First-principles data

Crystal & Space group & Method & Result \\
\hline
FeP3O9 & No. 2 & r2SCAN+U & hole effective mass at 7° from the b axis 11 m0; effective hole mass 7° away from the [101] direction 21 m0 \\
Sr2HfCl8 (strontium hafnium chloride) & No. 12 & r2SCAN+rVV10 & hole effective mass at 8 degrees from the crystallographic c direction 1.5 m0; mh* (∥ b) 4.2 m0; effective mass of holes at 8° to the bc-plane normal 8.4 m0 \\
LiCu2F5 & Cmcm & DFT (r2SCAN) & a-axis hole mass mh,a 39 m0; mh* (∥ b) 42 m0 \\
Tl3Tb2BiSe6 (thallium terbium bismuth selenide) & No. 12 & r2SCAN+rVV10 & effective mass of holes at 6° to the ab-plane normal 0.24 m0; mh* (6° from a) 0.47 m0; mh* (∥ b) 0.51 m0 \\
Cs2AuTaS4 (cesium gold tantalum sulfide) & No. 70 & r2SCAN+rVV10 & a-axis hole mass mh,a 0.96 m0; mh* (∥ b) 3.0 m0; hole effective mass along c 35 m0 \\
KIn3S5 (potassium indium sulfide) & No. 12 & DFT (r2SCAN) & mh* (7° from a) 0.86 m0; mh* (∥ b) 1.6 m0; effective mass of holes at 7° to the ab-plane normal 5.5 m0 \\
C10H8O6Pb & No. 15 & r2SCAN+rVV10 & effective hole mass 7° away from the [101] direction 4.6 m0; effective hole mass 6° away from the [10−1] direction 7.4 m0; mh* (∥ b) 30 m0 \\
Li4Ni2OF7 & No. 8 & r2SCAN+U & mh* (∥ b) 1.7 m0; effective mass of holes at 21° to the ab-plane normal 8.0 m0 \\